DFT results

Compound, Space group, Case, Functional, ΔE_H* (anion site) [eV]
GaMoO3(100) surface, "C2/c, No. 15", -, r2SCAN+U, -0.64
alpha-manganese molybdate(110) surface, "C2/m, No. 12", on: anion, r2SCAN+U, 0.20
Cd2NiTeO6, P21/c, (010) surface, r2SCAN+U, -0.62
Fe19Si12O48(1-10) surface, "P-1, No. 2", "on: anion, u: Fe 1.5", r2SCAN+U with 1.5 eV on Fe, -1.08
strontium iron tungstate (Sr2FeWO6), "P21/c, No. 14", (010) face, r2SCAN+U, 0.11
HfV3O9(110) surface, "P21/c, No. 14", on: anion, r2SCAN+U, -1.01
HfSnO4(100) surface, "Cmmm, No. 65", -, r²SCAN, -0.74
CaV2O4, Fddd, (001) surface, r2SCAN+U, 0.17
magnesium aluminate spinel(100) surface, -, -, r2SCAN+U, 0.60
Gd3MoO7(101) surface, "P212121, No. 19", -, r2SCAN+U, -1.10
NiGeO3(01-12) surface, "R-3, No. 148", on: anion, r²SCAN, -0.15
BiTa3O9(021) surface, "P21/m, No. 11", on: anion, r²SCAN, -0.78
calcium orthostannate (Ca2SnO4), "Pbam, No. 55", (111) face, r²SCAN, -0.11
Sm2Mn2O7(211) surface, "Fd-3m, No. 227", -, r²SCAN, -2.51
BaV3O8(001) surface, "P21/m, No. 11", on: anion, r2SCAN+U, -0.59
Gd2MoO6(42-1) surface, "C2/c, No. 15", "on: anion, u: Mo 0.7", r2SCAN+U with 0.7 eV on Mo, -0.87
MgNb2O6, P21/c, "(110) surface, on: anion", r²SCAN, 0.35
Fe2O(BO3) warwickite(10-2) surface, "P21/c, No. 14", "on: anion, u: Fe 3.5", r2SCAN+U with 3.5 eV on Fe, -1.57
Ba3Fe2WO9(10-10) surface, "P63mc, No. 186", -, r²SCAN, -0.37
MgVO3(111) surface, "Cmcm, No. 63", -, r2SCAN+U, -0.03
zircon-type ZrSiO4(100) surface, -, -, r²SCAN, 1.43
scandium molybdate (Sc2Mo3O12), "Pbcn, No. 60", (100) face, r²SCAN, 0.64
MgNi4O8(0001) surface, "R-3m, No. 166", -, r2SCAN+U, -1.68
Mg4VO5, C2/m, "(31-2) surface, on: anion", r2SCAN+U, 1.77
Ca2FeTaO6(001) surface, "P21/c, No. 14", on: anion, r2SCAN+U, -0.84
V3O5, P2/c, (001) surface, r2SCAN+U, -0.66
scheelite-type strontium molybdate(001) surface, "I41/a, No. 88", -, r²SCAN, 0.82
Mg2VO3(010) surface, "Immm, No. 71", on: anion, r2SCAN+U, 1.68
double perovskite Ba2NiMoO6(111) surface, -, -, r2SCAN+U, -0.59
TiV15O24, P1, (011) surface, r2SCAN+U, -0.07
BaMg2V2O8(101) surface, "I41/acd, No. 142", on: anion, r2SCAN+U, -0.07